Compound  Space group  System  Theory  Remark  Result
rhodium metal  Fm-3m, #225  pulled along [111] under a steady isostatic pressure of 8 GPa, otherwise free to deform, stress and strain zeroed after pressurization  r²SCAN  run without spin, though a magnetic state lies lower at the highest stress; past the first instability in r2SCAN  deformation enthalpy at 25% elongation 696.9 meV per atom; deformation enthalpy at 27.5% elongation 786.0 meV per atom
tetragonal (P42/nmc) HfO2:Y with Y at a cation-site fraction of 6.25% and compensating V_O at an O-site fraction of 1.56%  -  in-plane cell vectors of the polar phase's (111) plane scaled by -2% biaxial strain, own orientation of lowest energy, one special quasi-random Hf30Y2O63 cell  r2SCAN+rVV10  the tetragonal cell is distorted, and is tetragonal only on average  effective coordination number of Y 7.6; mean bond distance of Y to its bonded neighbours 2.313 angstrom; effective coordination number of Hf 6.5; mean bond distance of Hf to its bonded neighbours 2.125 angstrom; effective coordination number of O 3.3; mean bond distance of O to its bonded neighbours 2.135 angstrom